Calculated properties

We ran HISS on a S-on-O substitution (S_O) in m-HfO2 (3-fold Hf-coordinated O site, mean distance 2.08 Å, total magnetic moment 1 μB for q = +1 and 0 μB for q = 0) (remark: it has rearranged away from the named sites; one charge is never the lowest (negative U); the host also self-traps holes; such values missed their lab check) and found that its vertical transition energy for radiative hole capture, initial charge state 0 is 0.88 eV and its vertical photoionisation energy for hole release from charge state +1 is 3.59 eV.